Calculated properties

r²SCAN+rVV10 run on amino-functionalized HfO2(001) (monoclinic phase, μ-NH2 coverage 3.8/nm², μ-OH coverage 3.8/nm²), reaction MoF6 → MoF5* + F*, 1.06 nm² periodic slab model (remark: other bonds change too; the slab has a lower form) finished: Mo–O separation at the saddle point for the bond that forms = 1.82 Å, F–Hf separation at the saddle point for the bond that forms = 2.50 Å, d_TS(Mo–F) of the bond cleaved in the reaction = 2.03 Å, TS imaginary frequency (lower bound) = 70 1/cm, zero-point energy difference between the transition state and the separated reactants = 0.04 eV
r²SCAN+rVV10 run on alpha-cristobalite SiO2(101) with a surface Cl concentration of 4.9 atoms nm⁻², reaction MoOCl4 → MoOCl3* + Cl* (opening one of the surface's Si-O bonds), 1.63 nm² periodic slab model finished: Mo–O separation at the saddle point for the bond that forms = 2.81 Å, Cl–Si separation at the saddle point for the bond that forms = 2.18 Å, d_TS(Mo–Cl) of the bond cleaved in the reaction = 3.76 Å, d_TS(O–Si) of the bond cleaved in the reaction = 1.81 Å, TS imaginary frequency (lower bound) = 70 1/cm